DFT results

## ordered Hf0.25Zr0.25Ti0.5Ge (Pmm2, #25), 2/2 SL
DFT (LDA) results
density of states within about 0.4 eV of the Fermi energy: 0.501 states/eV per atom

## PdPtGe2 (Pmc21, #26), 1/1 SL
optB88-vdW results
density of states within about 0.4 eV of the Fermi energy: 0.311 states/eV per atom

## NbMoN2 (P-3m1)
PW91 results
density of states within about 0.4 eV of the Fermi energy: 0.403 states/eV per atom

## ordered W0.5Mo0.5Co3 (P-6m2, #187)
DFT-r2SCAN results
density of states within about 0.4 eV of the Fermi energy: 0.761 states/eV per atom
spin polarization near the Fermi level: -3.27 %
maximum site-projected spin moment: 0.929 Bohr magnetons